Simulation summary

compound & method & shortest distance to an Ru atom at the most stable adsorption site [Å] & vertical distance above the outermost atom of the clean surface, at the minimum-energy site [Å] & atoms-in-molecules (AIM) charge at the lowest-energy site [e] & size of the adatom's Hirshfeld spin moment at its lowest-energy binding site [Bohr magnetons] \\
\hline
single Ge adatom on the Ru(101̄0) surface & GGA-PBEsol & 2.53 & 1.45 & 0.15 & 0.00 \\